r2SCAN+rVV10//rev-vdW-DF2 gives the decomposition of surface-bound COOH to surface-bound CO₂ and hydrogen adatom on Ru(0001) (remark: not checked against measurements) a reaction energy with each species adsorbed separately of -0.25 eV.